Computed values

Compound & System & Theory & Remark & ¹⁷O quadrupolar coupling constant C_Q [MHz] & η (EFG) \\
\hline
InGaZnO$_{4}$ (amorphous, low density, 5.24 g/cm³) & O atom (bonded to 2 In and 2 Zn; 3.78 Å from the defect) at interstitial H (charge -1; as a hydroxyl; nearest metals Zn at 2.5 Å, In at 2.7 Å, In at 2.9 Å, Zn at 3.0 Å and In at 3.4 Å) & r2SCAN & such values missed their lab check; a learned potential made the glass; the structure isn't a minimum in HSE06; it may ionize in a larger cell; metals trap two of the electrons, and in HSE06 such forms are almost never as stable as charge +1; the sign means little, as η is near 1 & -1.93 & 0.93 \\